First-principles data

According to PBE, FeNi2Al3 (P-3m1, #164) (remark: doubtful: it includes the strain energy of another functional's geometry) has an energy of mixing from FeAl and NiAl in the Pm-3m structure of 10.13 meV/atom.